Calculated properties

triclinic Nb₂TiAs (P1), neutral Nb_As center, 32 atoms per supercell, pure elements as reference; HSE06 (remark: doubtful: it includes the strain energy of another functional's geometry); formation energy: 4.10 eV